Simulation summary

cadmium germanium phosphide (space group P-4m2), cell parameters taken from CdSnP2 / PBEsol / reflectance at 589 nm 30.96 % / real refractive index (589 nm) 3.334 / absorption index k at 589 nm 0.730 / real refractive index (193 nm) 1.073 / absorption index k at 193 nm 2.365; vs expt.: unstrained CdGeP2 (chalcopyrite, I-42d): refractive index 3.15 (at 10600 nm)
Nb3Ni4 intermetallic (space group I4/mmm) / MACE-MPA-0 (machine-learned potential) / isotropic shear modulus μ (Hill approximation) 56.81 GPa / E_VRH 152.3 GPa / C11 182.1 GPa / C12 151.3 GPa / C13 124.8 GPa / C33 279.7 GPa
In2Sb2Al3As7 (space group R3m) / PBEsol / E_f -0.06 eV/atom
SiCl3 (space group R-3), -2.4% equibiaxial strain in (0001) / HSE06+BSE / binding energy of the first direct exciton 1.956 eV / energy of the lowest optically active exciton 4.590 eV / refractive index n at 589 nm with electron-hole interaction 1.759
PbSi3CGe3 (space group P3m1) / rSCAN / N(E) within ~0.2 eV of EF 0.070 states/eV per atom
Sn4Si3 (tin silicide) (space group R3m) / PBEsol / mean atomic volume 28.0 Å^3/atom
aluminum telluride (space group Imm2) / PBEsol (remark: doubtful) / electron band mass 0.39 m_0
LuB2C2 (space group P4/mbm), cell parameters taken from YB2C2 / r2SCAN / average nearest-neighbor distance 1.751 angstrom / ⟨d⟩ from the Lu site to its 16 NNs 2.712 angstrom
BaSrRhGe (barium strontium rhodium germanide) (space group R3m), -2% equibiaxial strain in (0001) / PET-OMat-S (machine-learned potential) / strain energy per atom 6.257 meV atom⁻¹ / average in-plane normal stress (+ tensile, − compressive) -1.423 GPa
C28H24N2O4S4 (space group P-1), pressure: 2 GPa / rVV10 (remark: doubtful: the cell isn't fully relaxed) / electron band mass 1.65 m_0
TiSn2SSe5 (space group P3m1) / r²SCAN+rVV10 (remark: doubtful) / electron band mass 0.81 m_0
Li7Cu (space group C2/m) / PET-OMat-S (machine-learned potential) / E_f 0.00 eV/atom